DFT results

crystal & symmetry & functional & remark & result \\
\hline
PdCs3O2 & Pnnm, #58 & r²SCAN+rVV10 & - & a-axis electron effective mass 4.1 m0; electron effective mass me* along the c direction 6.2 m0 \\
KBS3 & P21/c, #14 & r²SCAN shifted to the HSE06 gap & - & refractive index at 589 nm in a direction 3° from the a axis 1.96; RI at 589 nm (along b) 2.01; RI at 589 nm (close to the ab-plane normal) 2.27 \\
Ca2Cu3AuGa4 & P-4m2 & r2SCAN & metallic, and in good metals electrons carry most of the heat & K/μ 2.65; longitudinal elastic wave velocity (vl) 4.19 km/s; transverse sound velocity 2.10 km/s; mean sound velocity vm 2.36 km/s; Debye temperature (ΘD) 268 K; minimum lattice thermal conductivity 0.68 W/m·K \\
LiCa3Bi2H & Pnma & r²SCAN+rVV10 & - & average Li Bader charge 0.84 e; average Ca Bader charge 1.40 e; average Bi Bader charge -2.11 e; average H Bader charge -0.83 e \\